{"formula": "AgP3O6", "sg": "P2/m", "xc": "DFT-PBEsol", "wavenumber of the lowest-lying optical phonon at the Brillouin zone centre (negative if imaginary) [cm-1]": -289.9}
{"formula": "tetragonal CdCoOS", "sg": "P4/nmm", "xc": "DFT-PBEsol", "wavenumber of the lowest-lying optical phonon at the Brillouin zone centre (negative if imaginary) [cm-1]": 25.16}
{"formula": "tetragonal ScAl4Sb5", "sg": "I-4", "xc": "DFT (LDA)", "wavenumber of the lowest-lying optical phonon at the Brillouin zone centre (negative if imaginary) [cm-1]": 61.80}
{"formula": "stannite-type Cu2CdSnTe4", "case": "-1.6% [001] uniaxial strain", "xc": "MACE-MPA-0 (machine-learned potential)", "wavenumber of the lowest-lying optical phonon at the Brillouin zone centre (negative if imaginary) [cm-1]": 43.65}
{"formula": "orthorhombic MgIr3", "sg": "Imm2", "case": "-1.5% (001) biaxial strain", "xc": "DFT-r2SCAN", "wavenumber of the lowest-lying optical phonon at the Brillouin zone centre (negative if imaginary) [cm-1]": 122.7}
{"formula": "cubic MgLaScCd", "sg": "F-43m", "case": "+2% [100] uniaxial strain, lateral dimensions fixed", "xc": "DFT-HSE06", "wavenumber of the lowest-lying optical phonon at the Brillouin zone centre (negative if imaginary) [cm-1]": 89.81}
{"formula": "trigonal K2ZnSnBi2", "sg": "P3m1", "xc": "DFT-PBEsol", "wavenumber of the lowest-lying optical phonon at the Brillouin zone centre (negative if imaginary) [cm-1]": 13.24}
{"formula": "orthorhombic Al2NP", "sg": "Pmc2_1", "case": "-1% (010) biaxial strain", "xc": "DFT-r2SCAN", "wavenumber of the lowest-lying optical phonon at the Brillouin zone centre (negative if imaginary) [cm-1]": 148.9, "direction-averaged lattice contribution to the thermal conductivity at 300 K [W/m·K]": 65.50, "orientation-averaged phonon thermal conductivity at 300 K for isotopically pure material [W/m·K]": 65.51}
{"formula": "trigonal MgZn5O6", "sg": "P31m", "xc": "DFT-PBEsol", "wavenumber of the lowest-lying optical phonon at the Brillouin zone centre (negative if imaginary) [cm-1]": 95.92}
{"formula": "tetragonal AuBiF4", "sg": "I4_1/amd", "xc": "DFT-PBEsol", "remark": "doubtful: two programs disagree under PBEsol", "wavenumber of the lowest-lying optical phonon at the Brillouin zone centre (negative if imaginary) [cm-1]": -59.67}
{"formula": "PbZn2HgSe2Te2", "sg": "Cm", "xc": "DFT-r2SCAN", "wavenumber of the lowest-lying optical phonon at the Brillouin zone centre (negative if imaginary) [cm-1]": 21.46, "average high-frequency dielectric constant": 8.894, "static refractive index n(0) averaged over directions": 2.982}
{"formula": "rhombohedral Be3MgS2Se2", "sg": "R3m", "xc": "DFT-PBEsol", "wavenumber of the lowest-lying optical phonon at the Brillouin zone centre (negative if imaginary) [cm-1]": 46.67, "average high-frequency dielectric constant": 5.566, "static refractive index n(0) averaged over directions": 2.359, "birefringence Δn (ne − no)": 0.018}
{"formula": "monoclinic Ba4SiGeS4Se4", "sg": "Pm", "case": "+1.5% [010] uniaxial strain", "xc": "DFT-PBEsol", "wavenumber of the lowest-lying optical phonon at the Brillouin zone centre (negative if imaginary) [cm-1]": 47.68, "average high-frequency dielectric constant": 5.603, "static refractive index n(0) averaged over directions": 2.367}
{"formula": "Ta2W2Ir", "sg": "I4/mmm", "xc": "DFT-PBEsol", "wavenumber of the lowest-lying optical phonon at the Brillouin zone centre (negative if imaginary) [cm-1]": 98.44}
{"formula": "MgCd2Zn2O5", "sg": "R3m", "xc": "HISS", "wavenumber of the lowest-lying optical phonon at the Brillouin zone centre (negative if imaginary) [cm-1]": 38.87}
{"formula": "monoclinic Bi4TeSe5", "sg": "Cm", "xc": "DFT (LDA)", "wavenumber of the lowest-lying optical phonon at the Brillouin zone centre (negative if imaginary) [cm-1]": 41.35}
{"formula": "Z-phase TaCrN", "sg": "P4/nmm", "case": "+1% equibiaxial strain in (100), other strain components zero", "xc": "MACE-MPA-0 (machine-learned potential)", "wavenumber of the lowest-lying optical phonon at the Brillouin zone centre (negative if imaginary) [cm-1]": 72.06}
{"formula": "RbCsMgBrCl3", "sg": "I4mm", "case": "+3% biaxial strain in the (001) plane", "xc": "DFT-r2SCAN", "wavenumber of the lowest-lying optical phonon at the Brillouin zone centre (negative if imaginary) [cm-1]": 46.57}
{"formula": "hexagonal Sc2CSb", "sg": "P6_3/mmc", "xc": "HISS", "wavenumber of the lowest-lying optical phonon at the Brillouin zone centre (negative if imaginary) [cm-1]": 62.19}
{"formula": "monoclinic SrCdIn", "sg": "C2/m", "xc": "DFT-PBEsol", "wavenumber of the lowest-lying optical phonon at the Brillouin zone centre (negative if imaginary) [cm-1]": 55.95, "dimensionless electron–phonon coupling λel-ph": 0.331, "electronic mean free path at T = 300 K [nm]": 8.082}
{"formula": "trigonal TiPtS3Se", "sg": "P3m1", "case": "+0.8% (0001) biaxial strain", "xc": "rVV10", "wavenumber of the lowest-lying optical phonon at the Brillouin zone centre (negative if imaginary) [cm-1]": 34.72}
{"formula": "anti-NiAs-type NbN", "case": "+1.6% [0001] uniaxial strain, lateral dimensions fixed", "xc": "DFT (LDA)", "wavenumber of the lowest-lying optical phonon at the Brillouin zone centre (negative if imaginary) [cm-1]": 181.2}
{"formula": "cubic CmCo2", "sg": "Fd-3m", "case": "lattice adopted from CmPt2", "xc": "DFT-r2SCAN", "wavenumber of the lowest-lying optical phonon at the Brillouin zone centre (negative if imaginary) [cm-1]": -66.89}
{"formula": "orthorhombic BaCaBeSb2", "sg": "Cmc2_1", "case": "+0.8% (100) biaxial strain", "xc": "DFT-r2SCAN", "wavenumber of the lowest-lying optical phonon at the Brillouin zone centre (negative if imaginary) [cm-1]": 54.04}
{"formula": "CdCN2", "sg": "I-42d", "case": "+1.5% biaxial strain in the (100) plane", "xc": "DFT-HSE06", "wavenumber of the lowest-lying optical phonon at the Brillouin zone centre (negative if imaginary) [cm-1]": 34.86}
{"formula": "Au2HgSiTe4", "sg": "I-42m", "xc": "PBEsol+U", "wavenumber of the lowest-lying optical phonon at the Brillouin zone centre (negative if imaginary) [cm-1]": 16.33}
{"formula": "CuAuO2", "sg": "R-3m", "xc": "DFT-HSE06", "wavenumber of the lowest-lying optical phonon at the Brillouin zone centre (negative if imaginary) [cm-1]": -169.4}
{"formula": "TaRh2Al3", "sg": "P4/mmm", "xc": "DFT-PBEsol", "wavenumber of the lowest-lying optical phonon at the Brillouin zone centre (negative if imaginary) [cm-1]": 102.0}
{"formula": "InAl3Sb4", "sg": "R3m", "xc": "PET-MAD-S 1.6 (machine-learned potential)", "wavenumber of the lowest-lying optical phonon at the Brillouin zone centre (negative if imaginary) [cm-1]": 31.93}
{"formula": "TiAl3-type TaPd3", "xc": "DFT-HSE06", "wavenumber of the lowest-lying optical phonon at the Brillouin zone centre (negative if imaginary) [cm-1]": 121.0}
{"formula": "GaScIn2N4", "sg": "Cm", "case": "+1% biaxial strain in the (100) plane", "xc": "MACE-MPA-0 (machine-learned potential)", "wavenumber of the lowest-lying optical phonon at the Brillouin zone centre (negative if imaginary) [cm-1]": 56.62}
{"formula": "Ni8SnGe", "sg": "C2/m", "xc": "DFT-r2SCAN", "wavenumber of the lowest-lying optical phonon at the Brillouin zone centre (negative if imaginary) [cm-1]": 87.52}